Computed values

- Li2Y2IBr7 (space group Cm): rev-vdW-DF2 ΔE_mix vs. P2/m LiYI₄ and P2/m LiYBr₄ 4.022 meV atom⁻¹
- LiYI₂Br₂ (space group P2/m): DFT-LDA (remark: doubtful: it includes the strain energy of another functional's geometry) ΔE_mix vs. P2/m LiYI₄ and P2/m LiYBr₄ 1.922 meV atom⁻¹